Simulation summary

compound  space group  case  method  remark  result  expt.
Gd4Cr4SiO20  C2/m  -  HSE06  -  computed energy gap 2.04 eV  -
nickel chromite  Imma  -  r²SCAN+U  the magnetic order is undecided  volume magnetization μ0M 0.00 T; energy gain of the FM state over the most stable alternative spin configuration -50 meV per magnetic atom  NiCr2O4 (spinel, Fd-3m): saturation moment per atom 0.043 μB
NdBN2  R-3c  -  r2SCAN  -  mass per unit volume 6.18 g/cc; formation energy ΔEcp relative to the most competing phases -50 meV/atom  density 6.24 g/cm³ (rhombohedral, calculated from X-ray cell)
Nb3Mo2Si3C(11-20) slab  P6_3/mcm  -  r2SCAN  -  E_surf 2.36 J/m2  -
ordered PtGe0.5Si0.5  P2_1/m  -  r2SCAN  -  mass per unit volume 12.91 g/cc; formation energy ΔEcp relative to the most competing phases 8 meV/atom; cohesive energy Ec 5.55 eV/atom; N(EF) 0.23 per eV per atom  -
CuTaO3(110) slab  Pnma  -  r2SCAN  -  E_surf 0.85 J/m2  -
Zn9O8(OH)F  P2_1  -  HSE06+D3  -  E_form -1.55 eV/atom  -
RuPt3  R-3m  -  LDA  -  bulk modulus 320 GPa  -
wurtzite-derived zinc silicon nitride  -  -  r²SCANh  -  computed minimum direct band gap 5.03 eV; mass per unit volume 4.93 g/cc; formation energy ΔEcp relative to the most competing phases -212 meV/atom  -
Pd4TlSb12(301) slab  Im-3  -  r2SCAN  -  E_surf 0.52 J/m2  -
MgGa2SnN4  P-421c  (110) surface  r2SCAN  may be polar  E_surf 1.91 J/m2  -
Hf12C8As3  P6_3/mcm  -  r2SCAN  -  E_form -1.07 eV/atom  -
Zn15PdTe15  Pmm2  -  r2SCAN  -  total magnetic moment per atom 0.00 μB/atom  -
Ca6PtGa2(10-10) slab  P-62m  -  r2SCAN  -  E_surf 0.64 J/m2  -
YPaSb2  P4/nmm  -  r2SCAN  the magnetic order is undecided  total magnetic moment per atom 0.00 μB/atom  -
Si2O3Cl2  I-42d  -  r²SCAN+rVV10  -  E_form -2.47 eV/atom  -
In4Hf3O12  P-1  -  HSE06  -  computed minimum direct band gap 4.28 eV; computed electronic band gap Eg with SOC included 4.28 eV  -
Mo4GaB4  Immm  -  r2SCAN  -  total magnetic moment per atom 0.00 μB/atom  -
smithsonite (zinc carbonate)  R-3c  -  HISS  -  computed HISS band gap 6.86 eV; computed HISS minimum direct gap minus fundamental gap 0.98 eV  -
CuRu2Cl6  Cm  -  r2SCAN  the magnetic order is undecided  site magnetic moment (max.) 0.38 μB; volume magnetization μ0M 0.00 T; energy gain of the FM state over the most stable alternative spin configuration -1 meV per magnetic atom  -
Ti3B4  Immm  -  r2SCAN  -  bulk modulus 233 GPa  -
Cs4Ti3Cl10  Cmce  -  r²SCAN+U  -  site magnetic moment (max.) 1.61 μB; volume magnetization μ0M 0.00 T; energy gain of the FM state over the most stable alternative spin configuration -8 meV per magnetic atom  -
NdCoAsO  P4/nmm  -  r2SCAN  -  E_form -1.91 eV/atom  -
titanium cobalt antimonide  Pnma  -  r2SCAN  -  site magnetic moment (max.) 0.97 μB; volume magnetization μ0M 0.00 T; absolute DOS spin polarization at EF 0.00 %; energy gain of the FM state over the most stable alternative spin configuration -7 meV per magnetic atom  -